Simulation summary

With DFT-r2SCAN, we obtain for AlNa2H5 [P4/mmm] (+2.4% biaxial strain in the (110) plane) a V/N of 12.2 Å^3/atom.
With rVV10, we obtain for CrIBr2 [C2] (spins alternating (001) planes) a V/N of 29.9 Å^3/atom.
Calculations on cubic Na3SbSe4 with DFT-PBEsol (remark: doubtful) yield an average high-frequency dielectric constant of 6.530 and a long-wavelength index of refraction (isotropic average) of 2.555.
Calculations on TiInAuCu2Se4 [P-42m] with AK13 yield a calculated E_g of 1.58 eV.
With DFT-r2SCAN, we obtain for Ag3YSb2 [P-3m1] a formation enthalpy of -0.40 eV atom⁻¹.
With DFT-HSE06, we obtain for Pt2NiCu9 [Cmmm] (+4.5% biaxial strain in the (001) plane) a calculated E_g of 0.00 eV.
Calculations on Cu2TiO4 [Fd-3m] with optB88-vdW (remark: doubtful: the run may have ended in a false, metastable or unconverged electronic or spin state) yield a magnetization M of 0.00 μB per atom.
Calculations on GaAg3 [Pm-3m] with optPBE-vdW yield a calculated E_g of 0.00 eV.